{"compound": "(0001)-oriented Pt4B surface", "space_group": "No. 166", "system": "21.0 Å thick layer", "method": "DFT (r2SCAN)", "average distance from each atom to its closest neighbor [Å]": 2.278, "slab thickness between the outermost nuclei [Å]": 18.85, "minimum distance between any two atoms [Å]": 2.146}
{"compound": "Bi2Te3", "space_group": "No. 62", "system": "2D sheet, thickness of 2 layers", "method": "r²SCAN+D3(BJ)", "average distance from each atom to its closest neighbor [Å]": 2.970, "thickness between the outermost atoms [Å]": 13.57, "mean interlayer distance [Å]": 7.332}
{"compound": "(100)-oriented KEuPdO3 surface", "space_group": "No. 12", "system": "6.3 Å thick layer", "method": "DFT (PBEsol)", "average distance from each atom to its closest neighbor [Å]": 2.203, "slab thickness between the outermost nuclei [Å]": 4.014, "minimum distance between any two atoms [Å]": 1.966}
{"compound": "(001)-oriented Hf2CuSi4 surface", "space_group": "No. 63", "system": "9.1 Å thick layer", "method": "DFT (PBEsol)", "average distance from each atom to its closest neighbor [Å]": 2.489, "slab thickness between the outermost nuclei [Å]": 7.540, "minimum distance between any two atoms [Å]": 2.276}